Calculations on a F dopant on a S site in Zn3Se2S (Cc, no. 9) (in the growth regime where the defect forms most readily) with r2SCAN with HSE06 band edges yield a defect formation energy with E_F halfway between the VBM and CBM of 1.04 eV.